First-principles data

Within DFT-LDA, CsRb2Bi3Te2SSe3 [Cm] (remark: doubtful: it includes the strain energy of another functional's geometry) is found to have an energy of mixing from Cs3Bi3Te2SSe3 and Rb3Bi3Te2SSe3 in the Cm structure of 1.911 meV/atom.
Within DFT-LDA, Cs2RbBi3Te2SSe3 [P1] (remark: doubtful: it includes the strain energy of another functional's geometry) is found to have an energy of mixing from Cs3Bi3Te2SSe3 and Rb3Bi3Te2SSe3 in the Cm structure of 1.776 meV/atom.